Computed values

Ag4PtSe3 [P-3]; r2SCAN+rVV10; E_form: -0.17 eV/atom
Zn2Mg3CaP4 [P-3m1]; r2SCAN; net magnetic moment μ: 0.00 μB per atom
Fe8MgLuB2 [P6/mmm]; r2SCAN; G-modulus: 78 GPa; modulus of elasticity in tension: 199 GPa
Cu5Co3Ca [P6/mmm]; r2SCAN (remark: the magnetic order is undecided); highest magnetic moment on any atom: 1.99 μB; μ0M: 0.53 T; absolute DOS spin polarization at EF: 37 %; energy of the lowest non-ferromagnetic order relative to the ferromagnetic state: 1 meV per magnetic atom